DFT results

Within r2SCAN, Mg₄Pd₃Pt (R3̄m, rhombohedral) is found to have a plasma frequency of 6.46 eV, a Fermi velocity vF (rms) of 8.31 ×10⁵ m/s, a bulk resistivity × electron mean free path of 10.4 ×10⁻¹⁶ Ω m², a minimum plasma energy ħω_p of 6.37 eV, a plasma frequency along the direction where it is highest of 6.50 eV and a ρλ along the most favorable axis of 10.3 ×10⁻¹⁶ Ω m².